{"formula": "La31Pb", "sg": "Pm-3m", "xc": "r2SCAN meta-GGA", "calculated band-gap energy [eV]": 0.00}